Computed values

r²SCAN+rVV10 run on monoclinic Ba3MoO6 in C2/m, under +4.5% shear between [100] and [010] finished: calculated smallest valence-to-conduction band gap at the same k-point = 2.742 eV
HLE16 run on trigonal BScN2 in P-3m1 finished: calculated smallest valence-to-conduction band gap at the same k-point = 1.002 eV